Q: What does r²SCAN+rVV10 give for the reaction SiMe2Cl2 → C2H5Cl2Si* + H* (by C-H scission; SiMe2Cl2 = dichlorodimethylsilane) on bare Cu(111) slab (0.88 nm² supercell)?
A: The d<sub>TS</sub>(C–H) of the bond cleaved in the reaction is 1.64 Å and the lower bound on ν<sub>imag</sub> of the transition state is 1057 cm-1.

Task: estimate the r²SCAN+rVV10 result for the reaction Ru(EtCp)2 → C14H17Ru* + H* (by C-H scission; Ru(EtCp)2 = bis(ethylcyclopentadienyl)ruthenium) on bare NiAl(110) (0.92 nm² cell) (remark: crowded by its periodic images).
Answer: d<sub>TS</sub>(C–H) of the bond cleaved in the reaction 1.69 Å, lower bound on ν<sub>imag</sub> of the transition state 666 cm-1 and zero-point correction to the activation energy measured from the separated reactants -0.21 eV

Q: What does r²SCAN+rVV10 give for the reaction RuCp2 → C10H9Ru* + H* (by C-H scission, on the surface's metal atoms; RuCp2 = bis(cyclopentadienyl)ruthenium) on W(110) with a (2×1) overlayer of 0.5 ML O in threefold hollow sites (1.13 nm² supercell)?
A: The d<sub>TS</sub>(C–H) of the bond cleaved in the reaction is 1.46 Å, the lower bound on ν<sub>imag</sub> of the transition state is 1051 cm-1 and the zero-point correction to the activation energy measured from the separated reactants is -0.14 eV.

Task: estimate the r²SCAN+rVV10 result for the reaction Ru(EtCp)2 → C14H17Ru* + H* (by C-H scission; Ru(EtCp)2 = bis(ethylcyclopentadienyl)ruthenium) on bare Ir(111) slab (1.02 nm² supercell) (remark: crowded by its periodic images).
Answer: d<sub>TS</sub>(C–H) of the bond cleaved in the reaction 1.46 Å, lower bound on ν<sub>imag</sub> of the transition state 739 cm-1 and zero-point correction to the activation energy measured from the separated reactants -0.27 eV

Task: estimate the r²SCAN+rVV10 result for the reaction Ru(EtCp)2 → C14H17Ru* + H* (by C-H scission; Ru(EtCp)2 = bis(ethylcyclopentadienyl)ruthenium) on bare TiC(100) (1.21 nm² cell) (remark: crowded by its periodic images).
Answer: d<sub>TS</sub>(C–H) of the bond cleaved in the reaction 1.54 Å and lower bound on ν<sub>imag</sub> of the transition state 1068 cm-1

Q: What does r²SCAN+rVV10 give for the reaction HfCp(NMe2)3 → C11H22HfN3* + H* (by C-H scission, on the surface's metal atoms; HfCp(NMe2)3 = (cyclopentadienyl)tris(dimethylamido)hafnium) on bare cubic TaN(100), distorted (1.54 nm² supercell) (remark: a structure isn't fully relaxed; the ideal slab's distortion is peculiar to this cell)?
A: The d<sub>TS</sub>(C–H) of the bond cleaved in the reaction is 1.61 Å and the lower bound on ν<sub>imag</sub> of the transition state is 1045 cm-1.